Computed values

At the SCAN+rVV10 level, Hf at the Cd position (Hf_Cd) in orthorhombic Cd2GeAs4 (space group Pnma, no. 62) (1 in every 8 substituted) shows a calculated highest occupied to lowest unoccupied eigenvalue gap of 0.000 eV.

At the GAM level, Al at the Ni position (Al_Ni) in tetragonal BaTiNiP2 (space group I-4m2, no. 119) (1 in every 5 substituted) shows a calculated highest occupied to lowest unoccupied eigenvalue gap of 0.000 eV.

According to r²SCAN+D3(BJ), Ge at the As position (Ge_As) (next to 2 Al and 2 Ga) in monoclinic Ga5Al3As2Sb6 (space group Pm, no. 6) (1 in every 4 substituted) has a calculated highest occupied to lowest unoccupied eigenvalue gap of 0.000 eV.

At the BLYP+D3 level, P substituting for Se (site 4 of 4) in SnSSe (space group P3m1) (25% P) shows a calculated highest occupied to lowest unoccupied eigenvalue gap of 0.000 eV.

At the r2SCAN level, P substituting for Te (site 2 of 2) in Cu2CdSnSeTe3 (space group Cm) (8.33% P) shows a calculated highest occupied to lowest unoccupied eigenvalue gap of 0.000 eV.

According to PBEsol, Sb at the As position (Sb_As) (3-fold site) in triclinic Ba2SrIn2As4 (space group P-1, no. 2) (1 in every 16 substituted) has a calculated highest occupied to lowest unoccupied eigenvalue gap of 0.079 eV.

According to HSE06, Sn substituting for In (site 1 of 2) in In2AlAs3 (space group P63mc) (1 in 16) has a calculated highest occupied to lowest unoccupied eigenvalue gap of 0.000 eV.

According to HSE06, C at the N position (C_N) (site 3 of 4) in rhombohedral Y3Sc3In2N8 (space group R-3m, no. 166) (1 in every 24 substituted) has a calculated highest occupied to lowest unoccupied eigenvalue gap of 0.706 eV, a net spin magnetic moment per cell of 1 μ_B and a highest spin moment of any atom of 0.508 μ_B.

At the HSE06 level, Ga substituting for Cu in Cu2ZnSnSe4 (space group I-42m) (1 in 10) shows a calculated highest occupied to lowest unoccupied eigenvalue gap of 0.000 eV.

At the N12 level, Cu2HgSnTe4 (space group I-42m) shows a calculated highest occupied to lowest unoccupied eigenvalue gap of 0.000 eV.

According to LDA, P substituting for S (site 2 of 2) in Na3BS3 (space group C2/c) (1 in 12) has a calculated highest occupied to lowest unoccupied eigenvalue gap of 0.297 eV.

At the r2SCAN level, Be at the Al position (Be_Al) in monoclinic Ga3AlPAs3 (space group Pc, no. 7) (1 in every 4 substituted) shows a calculated highest occupied to lowest unoccupied eigenvalue gap of 0.000 eV.

According to PBEsol, monoclinic InGa7Sb8 (space group Cm, no. 8) has a calculated highest occupied to lowest unoccupied eigenvalue gap of 0.000 eV.

At the optB88-vdW level, Al at the Mg position (Al_Mg) in monoclinic Mg2Pb2SnS5 (space group C2/m, no. 12) (1 in every 6 substituted) shows a calculated highest occupied to lowest unoccupied eigenvalue gap of 0.000 eV.

At the r²SCAN-L level, a neutral P antisite on the In site (P_In) in orthorhombic InAl3PAs3 (space group Pmm2, no. 25) (periodic cell with 32 atoms) (remark: doubtful: the k-points may have missed a band edge, or a crossing of bands) shows a calculated highest occupied to lowest unoccupied eigenvalue gap of 0.275 eV.

At the r2SCAN level, Ga3Al5As4Sb4 (space group R3m) shows a calculated highest occupied to lowest unoccupied eigenvalue gap of 0.168 eV.